Calculated properties

| Crystal | Case | Theory | Shortest bond length between an Hf atom of the adsorbate and an Ru atom of the surface [Å] |
|---|---|---|---|
| Hf(OiPr)4 adsorbed on bare Ru(0001) | coverage 0.63 per nm², intact | rev-vdW-DF2 | 2.59 |